Simulation summary

LDA predicts that ScTaO4 (Pc) has a mean electron mass of 1.24 m_e.
LDA predicts that tetragonal ZrAl$_2$PbO$_6$ (P4/mmm) has a mean electron mass of 0.69 m_e.
WC predicts that tetragonal NbLaO$_4$ (P$\bar{4}$m2) (remark: doubtful) has a mean electron mass of 0.67 m_e.
LAK gives tetragonal ordered Sn$_{0.5}$Ge$_{0.25}$Si$_{0.25}$ (P$\bar{4}$m2) (remark: doubtful: the gap is so narrow that the bands may be inverted) a mean electron mass of 0.02 m_e.
PBEsol predicts that monoclinic Pb$_2$P$_2$S$_7$ (C2) (uniaxially strained by -1% along [001]) (remark: doubtful) has a mean electron mass of 1.00 m_e.
PBE gives cubic Cs3Sb (Fm-3m) (-2% uniaxial strain along [110]) a mean electron mass of 0.15 m_e.
LDA predicts that GeBi2Sb2Te7 (P-3m1) (remark: doubtful: the gap is so narrow that the bands may be inverted) has a mean electron mass of 0.09 m_e.
PBE predicts that Ruddlesden–Popper Nb$_2$SrLi$_2$O$_7$ (I4/mmm) has a mean electron mass of 0.42 m_e.
r²SCAN+rVV10 gives PbZnSe2 (P-6m2) (remark: doubtful) a mean electron mass of 0.18 m_e.
PBEsol predicts that monoclinic ordered AlP$_{0.5}$As$_{0.5}$ (Cm) (3 GPa) (remark: doubtful) has a mean electron mass of 0.30 m_e.
LDA predicts that Cs2TaNbO6 (P4/mmm) has a mean electron mass of 0.40 m_e.
GLLB-SC predicts that tetragonal TiCaO$_3$ (P4mm) has a mean electron mass of 0.79 m_e.
GLLB-SC gives orthorhombic SnF$_2$Br$_2$ (Cmmm) (biaxially strained by -2.4% in the (010) plane) a mean electron mass of 0.45 m_e.
r2SCAN predicts that orthorhombic ordered Zr$_{0.25}$Ti$_{0.75}$O$_2$ (Immm) (remark: doubtful) has a mean electron mass of 1.06 m_e.
PBE gives tetragonal SiZr$_2$GeO$_8$ (P$\bar{4}$m2) a mean electron mass of 0.31 m_e.
PBEsol predicts that cubic Ge$_3$C$_5$ (P$\bar{4}$3m) has a mean electron mass of 0.35 m_e.
PBE gives hexagonal Hf$_3$Si$_3$N$_8$ (P$\bar{6}$) a mean electron mass of 0.43 m_e.
PBEsol predicts that Ge3SiO8 (C2/m) (-0.8% uniaxial strain along [001]) has a mean electron mass of 0.28 m_e.
PBE+D3 gives a nanosheet of GaS a mean electron mass of 0.33 m_e.
PBE+D3(BJ) predicts that ScB7N8 (Amm2) has a mean electron mass of 1.31 m_e.
LDA predicts that Al4P3As (I-42m) (+0.5% biaxial strain in the (001) plane) (remark: doubtful) has a mean electron mass of 0.31 m_e.
PBE gives trigonal Ge$_5$Si$_7$ (P3m1) a mean electron mass of 0.28 m_e.
PBEsol+U predicts that Ca2TiSnO6 (P4mm) (on the lattice of Pb2TiSnO6) has a mean electron mass of 0.33 m_e.
PBEsol predicts that BaMgC2O6 (R-3c) (at 16 GPa) has a mean electron mass of 1.00 m_e.
PBEsol predicts that monoclinic Ga$_2$In$_3$ScP$_6$ (Cm) has a mean electron mass of 0.12 m_e.
PBEsol predicts that Ga3ScAl2N6 (P31m) has a mean electron mass of 0.24 m_e.
LDA gives trigonal Sn$_3$S$_5$Se (P3m1) (1.5 GPa) a mean electron mass of 0.29 m_e.
PBEsol predicts that GeSiO4 (P21) (at 8 GPa) has a mean electron mass of 0.49 m_e.
mBJ predicts that tetragonal ScSi$_2$VO$_8$ (I$\bar{4}$m2) (remark: doubtful) has a mean electron mass of 4.55 m_e.
rev-vdW-DF2 gives hexagonal SnZnTe$_2$ (P$\bar{6}$m2) (remark: doubtful: the gap is so narrow that the bands may be inverted) a mean electron mass of 0.49 m_e.
AM05 gives monoclinic TiSn$_2$Pb$_3$O$_9$ (Pm) (biaxially strained by -0.8% in the (001) plane) a mean electron mass of 0.41 m_e.
PBEsol gives B1 BaS (biaxially strained by +1.5% in the (001) plane) (remark: doubtful) a mean electron mass of 0.41 m_e.